DFT results

Formula, Symmetry, System, Theory, Remark, Result
hexagonal CoCu, P6₃/mmc, -, GGA-PBEsol, -, D(E) averaged from about 0.2 eV below to about 0.2 eV above E_F 0.957 states/eV per atom; average Fermi velocity 3.261 10⁵ m/s; spin polarisation near the Fermi level -63.58 %; largest local magnetic moment (spin contribution) 1.560 μB
monoclinic Ag₂CoSnO₄, C2/m, "AFM, alternating (010) planes", GGA-PBE, -, largest local magnetic moment (spin contribution) 2.501 μB; energy relative to the ferromagnetically initialized state -2.38 meV per Co atom
monoclinic VPt₂Ni, P2₁/m, -, GGA-PBE, -, magnetic moment 0.00 μB per atom
2H-WSe₂, -, [1-100]–[0001] shear strain: +3%, GGA-PBE, doubtful, CBM effective mass 0.44 m_0